| formula | case | method | remark | result |
|---|---|---|---|---|
| F-43m AlSb host with germanium incorporated at 1.56% of the antimony lattice positions (2.7×10²⁰ cm⁻³) | periodic impurity array (q = 0), undoped r2SCAN+rVV10 latt. params., w/o SOC | LAK on r²SCAN geometries | not checked against measurements | number of free holes per dopant 1 |
| Mg-doped InAlP₂ (P-4m2, 1.4×10²¹ cm⁻³, 12.5% of Al sites substituted) | ordered alloy, neutral dopants in a periodic supercell, undoped r2SCAN lattice parameters, without SOC | r²SCAN | not checked against measurements | number of free holes per dopant 1 |
| P3̅m1 HfS₂ with N at 1.7×10²¹ cm⁻³ on 5.56% of S sites | non-SOC calculation, bulk layered phase, ordered array of charge-neutral dopants, undoped lattice constants from r2SCAN+rVV10 | HSE06 on r²SCAN+rVV10 geometries | not checked against measurements | number of free holes per dopant 1; theoretical band gap of the undoped host 1.850 eV |
| Zn-doped Si₃Ge (P-4m2, 6.25% of Ge sites substituted, 7.5×10²⁰ cm⁻³) | ordered alloy, neutral dopants in a periodic supercell, undoped r2SCAN lattice parameters, without SOC | HSE06 on r²SCAN geometries | not checked against measurements | number of free holes per dopant 2; theoretical band gap of the undoped host 0.907 eV |
| Mg-doped InAlP₂ (P-4m2, 6.25% of Al sites substituted, 6.8×10²⁰ cm⁻³) | ordered alloy, neutral dopants in a periodic supercell, undoped r2SCAN lattice parameters, without SOC | r²SCAN | not checked against measurements | number of free holes per dopant 1 |
| F-43m ZnSe host with lithium incorporated at 3.12% of the zinc lattice positions (6.9×10²⁰ cm⁻³) | periodic charge-neutral doping, pristine r2SCAN lattice constants, SOC not included | HSE06 on r²SCAN geometries | not checked against measurements | number of free holes per dopant 1; theoretical band gap of the undoped host 2.381 eV |
| C-doped GaAlAs₂ (P-4m2, 3.12% of As sites substituted, 6.8×10²⁰ cm⁻³) | ordered alloy, neutral dopants in a periodic supercell, undoped r2SCAN lattice parameters, without SOC | LAK on r²SCAN geometries | not checked against measurements | number of free holes per dopant 1 |
| bulk AlAs (F-43m) in which C substitutes for 6.25% of the As (N_C = 1.4×10²¹ cm⁻³) | periodic charge-neutral doping, pristine r2SCAN lattice constants, SOC not included | LAK on r²SCAN geometries | not checked against measurements | number of free holes per dopant 1 |
| Mg-doped GaAlAs₂ (P-4m2, 1.4×10²¹ cm⁻³, 12.5% of Ga sites substituted) | ordered alloy, neutral dopants in a periodic supercell, undoped r2SCAN lattice parameters, without SOC | HSE06 on r²SCAN geometries | not checked against measurements | number of free holes per dopant 1; theoretical band gap of the undoped host 1.824 eV |
| F-43m InSb host with cadmium incorporated at 3.12% of the indium lattice positions (4.5×10²⁰ cm⁻³) | periodic impurity array (q = 0), undoped r2SCAN+rVV10 latt. params., w/o SOC | LAK on r²SCAN geometries | not checked against measurements | number of free holes per dopant 1 |
| F-43m GaAs host with mercury incorporated at 1.56% of the gallium lattice positions (3.4×10²⁰ cm⁻³) | periodic charge-neutral doping, pristine r2SCAN lattice constants, SOC not included | r²SCAN | not checked against measurements | number of free holes per dopant 1 |
| bulk GaAs (F-43m) in which Sn substitutes for 6.25% of the As (N_Sn = 1.4×10²¹ cm⁻³) | periodic charge-neutral doping, pristine r2SCAN lattice constants, SOC not included | TASK on r²SCAN geometries | not checked against measurements | number of free holes per dopant 1 |
| F-43m SiGe host with vanadium incorporated at 1.56% of the germanium lattice positions (3.7×10²⁰ cm⁻³) | ordered alloy, neutral dopants in a periodic supercell, undoped r2SCAN lattice parameters, without SOC | r²SCAN | not checked against measurements | number of free holes per dopant 1 |